Calculated properties

Within PBE0-D3(BJ)/SMD//B3LYP-D4, the aqueous cleavage of the Si-N bond of SiF3-N(SiH3)2 (a cluster model of silicon nitride) by water (helped by acetic acid) (3 further explicit waters, etchant at 1 mol/L, associative path) (remark: this method missed its lab check; the change with temperature is unreliable; ωB97M-V's Si-N barriers are far below those from measured etch rates) is found to have a log10 of the per-bond transition state theory rate in s⁻¹ at 80 °C in 1 M etchant of 5.0.
Within ωB97M-V/C-PCM//B3LYP-D4, the aqueous cleavage of the Si-C bond of SiF3-CH2NH2 (a cluster model of a low-k film, as made or after a plasma) by water (3 further explicit waters, in pure water, associative path) (remark: this method missed its lab check; the change with temperature is unreliable) is found to have a log10(k_Eyring/s⁻¹) per bond at 80 °C in pure water of -7.0 and a log10(k_Eyring/s⁻¹) per bond at 160 °C in pure water of -3.4.
the breaking of the Ge-O bond in a cluster model of SiGe, GeH2(SiH3)-OH, on reaction with HF in the aqueous phase (3 further explicit waters, etchant at 1 mol/L, associative path) was studied in ωB97M-V/SMD//B3LYP-D4 (remark: this method missed its lab check), where its log10 of the per-bond transition state theory rate in s⁻¹ at 25 °C in 1 M etchant equals 2.0 and its Eyring log(k2/M⁻¹ s⁻¹) per bond at 25 °C and infinite dilution equals 2.0.
Within ωB97M-V/C-PCM//B3LYP-D4, the Si–O bond cleavage of SiH(CH3)2–OSiH3 by HF together with H3O⁺ in aqueous solution (cluster model of a silylated oxide or low-k dielectric film) (3 further explicit waters, etchant at 1 mol/L, its parts already together, direct path with no adduct) (remark: this method missed its lab check; the change with temperature is unreliable) is found to have a log10(k_Eyring/s⁻¹) per bond at 80 °C with 1 mol/L pre-associated etchant of -1.9.
the aqueous cleavage of the Si-O bond of Si(CH2OH)(OH)2-OSiH3 (a cluster model of a low-k film or a silane's monolayer) by water (3 further explicit waters, in pure water, associative path) was studied in ωB97M-V/C-PCM//B3LYP-D4 (remark: this method missed its lab check; the change with temperature is unreliable), where its log10(k_Eyring/s⁻¹) per bond at 80 °C in pure water equals -1.5 and its log10(k_Eyring/s⁻¹) per bond at 160 °C in pure water equals -0.8.
the wet-etch step in which aqueous OH⁻ breaks the Ge-O bond of the SiGe oxide model Ge(OH)3-OSiH3 (no further explicit waters, etchant at 1 mol/L, associative path) was studied in LC-ωPBE-D3(BJ)/SMD//B3LYP-D4 (remark: this method missed its lab check; the change with temperature is unreliable; with so few waters the barrier may be far off), where its log10 of the per-bond transition state theory rate in s⁻¹ at 80 °C in 1 M etchant equals 6.1.
Ge–H bond oxidation by peracetic acid (PAA) in water for the Ge(GeH3)(SiH3)2-H cluster model of SiGe (3 further explicit waters, etchant at 1 mol/L, one-step oxidation) was studied in r2SCAN-D4/SMD//B3LYP-D4 (remark: this method missed its lab check; the change with temperature is unreliable; B3LYP-D4 and ωB97M-V disagree, so the saddle may be misplaced; ωB97M-V's barriers for Ge and SiGe are far above those from measured etch rates), where its log10 of the per-bond transition state theory rate in s⁻¹ at 80 °C in 1 M etchant equals 2.8.
Within r2SCAN-D4/SMD//B3LYP-D4, wet-chemical oxidation of the Si-Si bond in the SiGe model cluster SiF3-Si(SiH3)2GeH3 by aqueous peracetic acid (3 further explicit waters, etchant at 1 mol/L, multistep oxidation) (remark: this method missed its lab check; the change with temperature is unreliable) is found to have a log10 of the per-bond transition state theory rate in s⁻¹ at 80 °C in 1 M etchant of 7.5.
the oxidation of the Si–H bond in the silicon cluster model SiH(SiH3)F–H by peracetic acid in water (3 further explicit waters, etchant at 1 mol/L, multistep oxidation) was studied in ωB97M-V/C-PCM//B3LYP-D4 (remark: this method missed its lab check; the change with temperature is unreliable), where its log10 of the per-bond transition state theory rate in s⁻¹ at 80 °C in 1 M etchant equals -2.5.
the cleavage of the Si–N bond in the silicon nitride model cluster Si(NH2)(OH)2-NH2 by aqueous OH⁻ in the presence of N(CH3)4⁺ (3 further explicit waters, etchant at 1 mol/L, its parts already together, associative path) was studied in ωB97M-V/C-PCM//B3LYP-D4 (remark: this method missed its lab check; the change with temperature is unreliable; ωB97M-V's Si-N barriers are far below those from measured etch rates), where its log10(k_Eyring/s⁻¹) per bond at 80 °C with 1 mol/L pre-associated etchant equals 4.8.
Within DLPNO-CCSD(T)/CBS//B3LYP-D4 plus ωB97M-V/SMD solvation, aq. HO2⁻ oxidation of SiH(SiH3)2-SiH3 (Si-Si bond, Si cluster model) (1 further explicit water, etchant at 1 mol/L, multistep oxidation) (remark: this method missed its lab check; the change with temperature is unreliable; with so few waters the barrier may be far off) is found to have a log10 of the per-bond transition state theory rate in s⁻¹ at 80 °C in 1 M etchant of 6.7.
Within LC-ωPBE-D3(BJ)/SMD//B3LYP-D4, the aqueous oxidation of the Ge-Si bond of Ge(OH)2-Si on an edge of a ten-atom cage cut from silicon and capped with H, as on a (100) face, with Si elsewhere (a cluster model of SiGe) by HO2⁻ (3 further explicit waters, etchant at 1 mol/L, multistep oxidation) (remark: this method missed its lab check; the change with temperature is unreliable; ωB97M-V's barriers for Ge and SiGe are far above those from measured etch rates) is found to have a log10 of the per-bond transition state theory rate in s⁻¹ at 80 °C in 1 M etchant of 2.8.
Within DLPNO-CCSD(T)/CBS//B3LYP-D4 plus ωB97M-V/SMD solvation, the aqueous-phase Si-H oxidation of SiH3-H by H2O2 with NH3 (3 further explicit waters, etchant at 1 mol/L, its parts already together, multistep oxidation) (remark: this method missed its lab check; the change with temperature is unreliable) is found to have a log10(k_Eyring/s⁻¹) per bond at 80 °C with 1 mol/L pre-associated etchant of -4.0.
the aqueous cleavage of the Si-O bond of SiF-O at a corner of the cube Si8O12, whose other corners bear H (a cluster model of SiO2) by HF (3 further explicit waters, etchant at 1 mol/L, associative path) was studied in LC-ωPBE-D3(BJ)/SMD//B3LYP-D4 (remark: this method missed its lab check; the change with temperature is unreliable), where its log10 of the per-bond transition state theory rate in s⁻¹ at 80 °C in 1 M etchant equals 1.5.
Within ωB97M-V/C-PCM//B3LYP-D4, aqueous oxidation of an edge Si(OH)F-Si linkage in an H-terminated 10-atom Si cluster that represents the (100) surface, by H2O2 in the presence of HCl (3 further explicit waters, etchant at 1 mol/L, its parts already together, multistep oxidation) (remark: this method missed its lab check; the change with temperature is unreliable) is found to have a log10(k_Eyring/s⁻¹) per bond at 80 °C with 1 mol/L pre-associated etchant of 1.3.
the cleavage of the Al–As bond by aqueous OH⁻ in the AlCl2(H2O)-AsH2 cluster model of AlAs (3 further explicit waters, etchant at 1 mol/L, hydrolysis) was studied in LC-ωPBE-D3(BJ)/SMD//B3LYP-D4 (remark: this method missed its lab check; the change with temperature is unreliable; the metal has fewer neighbors than in many solids, so may react far more easily than its film; the metal may hold too few waters; ωB97M-V's barriers on metals are below measured ones), where its log10 of the per-bond transition state theory rate in s⁻¹ at 80 °C in 1 M etchant equals 6.3.